Crystal & Symmetry & System & Theory & Remark & Result \\
\hline
As dangling bond (backed by one Al, one Ga and one In) with added F near the interface of Al2O3 on As-terminated In0.5Ga0.5As(001) & - & interface 2: In₀.₅Ga₀.₅As(001)/Al₂O₃, lower In₀.₅Ga₀.₅As face, As termination, 0.8 Å into In₀.₅Ga₀.₅As & DFT-HSE06 & one site in one model; the site was built around H, so may be tight; a lower structure may be missing; the passivant doesn't stay bonded at the defect; the defect moves or rebonds away from this site; not checked against measurements & binding energy with respect to atomic F (positive = exothermic binding), q = -1 → -1 4.44 eV; BE w.r.t. free F atom (positive = bound, EF at In₀.₅Ga₀.₅As CB edge) 4.60 eV \\
Si-Ge bond oxidation in an aqueous medium with HO₂⁻ as the oxidant (SiGe represented by a SiF₃-GeH₃ cluster) & - & 3 additional explicit water molecules, 1 M etchant, stepwise oxidation & ωB97M-V/SMD//B3LYP-D4 & this method missed its lab check; ωB97M-V's barriers for Ge and SiGe are far above those from measured etch rates & in vacuo electronic energy contribution to the free energy of activation at 25 °C 29.0 kJ/mol; implicit solvation contribution to the free energy barrier at 25 °C 19.6 kJ/mol; vibrational zero-point term in the activation Gibbs energy at T = 25 °C -5.7 kJ/mol; thermal enthalpy term in the activation free energy at 25 °C -0.1 kJ/mol; −TΔ‡S (25 °C) 0.6 kJ/mol \\
LaAuSb & P6₃/mmc, No. 194 & DFT-r2SCAN optimised crystal structure & DFT-PBEsol & without dispersion, so weakly bound layers or chains may lie too far apart; its Fermi surface is small, so slight doping could change this greatly & average Fermi velocity 4.89 ×10⁵ m/s \\
ScAl₇N₈ & Cm, No. 8 & Cr_{Al} defect, chemically ordered alloy, 2a site, 4 N neighbors, mean bond length 1.91 Å, elemental reservoirs & rev-vdW-DF2 with HSE06 band edges & not checked against measurements & formation energy with the Fermi level at midgap 3.01 eV; defect charge state q (EF at midgap) 1 e \\
antipolar Pbca polymorph of Hf₀.₅Zr₀.₅O₂ co-substituted with aluminum (12.5% of metal sites) and silicon (6.25% of metal sites) and compensated by oxygen vacancies (3.12% of oxygen sites) & - & fully relaxed, single Hf₁₃Zr₁₃Al₄Si₂O₆₂ SQS & HSE06 on r2SCAN+rVV10 geometries & not checked against measurements; the polar phase is strongly distorted & highest occupied state relative to that of the ferroelectric Pca2_1 phase (anion alignment) -0.09 eV; conduction-band offset relative to the polar Pca21 phase (anion-aligned) 0.50 eV \\
Sb-doped 4H-SiC (P6₃mc, 1.0×10²¹ cm⁻³, 2.08% of C sites substituted) & - & periodic neutral impurity centers of 3m symmetry, hexagonal site with a first shell of 4 Si, pristine r2SCAN lattice vectors, non-SOC calculation & LAK on r2SCAN geometries & not checked against measurements; another form is close in energy, and other methods may prefer it & EF relative to the CB edge (undoped host, equal number of excess electrons, jellium countercharge) 0.326 eV \\
phosphorus substituted for one titanium atom lying 4.2 Å beneath the aluminum-terminated (110) surface of gamma TiAl & - & 4-atom cell indexing & RPBE on rescaled rev-vdW-DF2 geometries & the same calculation in rev-vdW-DF2 missed its lab check on pure metals & ΔE_sub (P from PH₃(g) − 3/2 H₂(g), Ti to Ti(s)) 0.00 eV \\
clean (100)-oriented TiN surface & - & reaction Ru(tmm)(CO)3 → Ru(tmm)(CO)2* + CO* (Ru(tmm)(CO)3 = tricarbonyl(trimethylenemethane)ruthenium) at a full inhibitor layer of hexanethiol (bound by HexSH → C6H13S* + ½ H2; 5.6 per nm²), less one molecule per cell,, surface cell area 1.78 nm² & optB88-vdW//r2SCAN+rVV10 & not checked against measurements; a higher saddle may lie on the way; from a constrained structure, not a true saddle; its electronic state is in doubt & ΔE‡ (from the adsorbed state) 2.45 eV \\
NH₂/NH-terminated a-Si₃N₄ (4.3 NH₂ nm⁻², 4.3 NH nm⁻²) & - & Cl atom (bonded to Al; one of 3 alike) of intact adsorbed AlCl3, adsorbate coverage of 0.86 per nm² & r2SCAN ΔSCF on r2SCAN+rVV10 geometries & its lab check passed, but had no case like this; one small patch, and a learned potential made the glass; the surface is metastable, as it has a lower form & Cl 2p3/2 BE (vs. E_vac of the adsorbate-free surface, one-point calibration to experiment) 203.01 eV \\
bare (-111) surface of monoclinic HfO₂ & - & C atom (bonded to 3 H and N, and to Hf of the surface) of intact adsorbed HfCp(NMe2)3, adsorbate coverage of 0.76 per nm² & PBEsol ΔSCF on r2SCAN+rVV10 geometries & not checked against measurements & ΔEB(C 1s) relative to C bound to one N and 3 H in gaseous (C5H5)Hf[N(CH3)2]3 0.15 eV \\
Si₂H₆(ads) → SiH₃SiH₂(ads) + H(ads) on Ir(111) at a F precoverage of 7.8 nm⁻² & - & supercell area of 1.03 nm² & RPBE//rev-vdW-DF2 & no saddle was found on the path; a reactant or product has no intact minimum; further bonds break past the saddle & top of the proposed energy profile, with the gas-phase reactant as the zero of energy -0.07 eV \\
amorphous Al2O3 with 7.2 OH per nm² & - & reaction O-H* + RuCpEt(CO)2 → O-RuEt(CO)2* + CpH (RuCpEt(CO)2 = dicarbonyl(cyclopentadienyl)(ethyl)ruthenium), 1.11 nm² cell & optB88-vdW//r2SCAN+rVV10 & not checked against measurements; one patch of a glass that a learned potential made; the slab has a lower form & reaction energy to the adsorbed products, relative to the separated reactants -0.58 eV; reaction energy to the fully separated products, referenced to the separated reactants -0.43 eV; gaseous product desorption energy 0.15 eV \\
interstitially incorporated H close to where the HfO₂/SiO₂ stack meets a strained Si₀.₇₅Ge₀.₂₅(001) layer pseudomorphic to Si & - & 0.7 Å into the amorphous SiO2 from interface 4, the lower (001) face of Si0.75Ge0.25 against SiO2, bonded to 1 O at charge +1, bonded to 1 Si at charge -1 & DFT-r2SCAN & one site in one model; the defect moves or rebonds away from this site; not converged with the cell's size; its depth differs with its charge; the same calculation in HSE06 missed its lab check & disproportionation energy U_eff for 2 D^q → D^(q+1) + D^(q−1), q = 0 -1.78 eV \\
ferroelectric lithium niobate & R3c, No. 161 & Pᵢ defect & r2SCAN with HSE06 band edges + a polaron self-interaction correction & a lower state may be missing; the host's gap is unsure & charge-state transition level (+3/+2) referenced to the VBM 4.28 eV; charge-state transition level (+3/+2) under the CBM 0.75 eV \\
clean Ru(0001) surface & - & inhibitor layer of (3-aminopropyl)triethoxysilane (bound by APTES → SiC9H22NO3* + ½ H2), A = 1.57 nm², θ = 0.6 molecules nm⁻² & r2SCAN+rVV10 & - & work function Φ 3.43 eV \\
W(110) slab, initially bare, with F surface coverage of 28.3 atoms per square nanometre & - & 0.85 nm² supercell & r2SCAN+rVV10 & a rebuilt layer, which a real surface needn't reach; from a provisional projection & average ICOHP of the F-W bonds for added F coordinated to 2 W -3.17 eV; mean F-W bond order (ICOBI) for added F bonded to 2 W 0.33 \\